Within r²SCAN+rVV10, the (11-22) surface of Sb2B9N9 [P321] (remark: may be polar) is found to have a surface energy γ of 2.1 J/m².
Within r2SCAN, the (11-1) surface of YCuS2 [P21/c] is found to have a surface energy γ of 0.6 J/m².
Within r2SCAN, a (321) slab of tetragonal dimanganese boride is found to have a surface energy γ of 2.7 J/m².
A (21-30) slab of NiAs-type RhBi was studied in r2SCAN, where its surface energy γ equals 0.9 J/m².
A (110) slab of Ba4Mn2TaSbO11F [I4_1md] was studied in r2SCAN, where its surface energy γ equals 1.1 J/m².
Within r²SCAN+rVV10, a (201) slab of ScZr2NbFe8 [P-4m2] is found to have a surface energy γ of 2.8 J/m².
Within r2SCAN, a (001) slab of CaLa2Te4 [I-42d] is found to have a surface energy γ of 0.5 J/m².
Within r²SCAN+rVV10, a (110) slab of CuFe2GeC2O4F12 [P-1] is found to have a surface energy γ of 0.5 J/m².